Calculated properties

1. Ni(H2PO2)2·6H2O [C2/c, monoclinic]: r²SCAN+rVV10 nearest-neighbour H–O distance 0.98 Å, nearest-neighbour H–P distance 1.40 Å, nearest-neighbour P–O distance 1.52 Å, nearest-neighbour Ni–O distance 2.02 Å
2. Ti7Zn2In3 [Fmmm, orthorhombic]: r2SCAN plasma frequency 1.60 eV, root-mean-square Fermi velocity 1.82 ×10⁵ m/s, figure of merit ρ0λ 38.9 ×10⁻¹⁶ Ω m², minimum plasma energy ħω_p 1.46 eV, maximum plasma frequency 1.75 eV, product of resistivity and electron mean free path along the most favourable axis 37.0 ×10⁻¹⁶ Ω m²
3. C5H7N3O3 [P2_1/c, monoclinic]: r²SCAN+rVV10 distance to the convex hull 359 meV/atom, cohesive energy 4.57 eV per atom, density 1.61 g cm⁻³
4. Zr4V3Mn5 [Amm2]: r2SCAN elastic stiffness constant C44 69.3 GPa, elastic stiffness constant C55 45.1 GPa, elastic stiffness constant C66 43.2 GPa